Ag₃BiSe₄ (P2₁/c) | DFT-r2SCAN | ε_elec from r2SCAN: 15.06
C₄F₁₂S₂ (P2₁/c) | DFT-r2SCAN | ε_elec from r2SCAN: 2.27
SrCa2O3 (P-3m1) | DFT-r2SCAN | ε_elec from r2SCAN: 3.54
N₄Sr₄Zr (P-1) | DFT-r2SCAN | ε_elec from r2SCAN: 5.68
AgGaSSe (Cc) | DFT-r2SCAN | ε_elec from r2SCAN: 6.94
F₈OSb₂ (P2/c) | DFT-r2SCAN | ε_elec from r2SCAN: 2.34
GeNa₂Se₃ (P2₁/c) | DFT-r2SCAN | ε_elec from r2SCAN: 4.89
Bi₂Ga₄O₉ (P2₁2₁2) | DFT-r2SCAN | ε_elec from r2SCAN: 4.31
Ag₂SiO₃ (silver metasilicate) (P2₁2₁2₁) | DFT-r2SCAN | ε_elec from r2SCAN: 4.34
BaCa(CO3)2 (P321) | DFT-r2SCAN | ε_elec from r2SCAN: 2.69
Ca3BN3 (P4/mmm) | DFT-r2SCAN | ε_elec from r2SCAN: 4.89
Bi₆MoO₁₂ (R-3) | DFT-r2SCAN | ε_elec from r2SCAN: 6.58